ZrSi2 in Cmcm | r2SCAN | longest distance from Si to its first shell of neighbours: 2.980 Å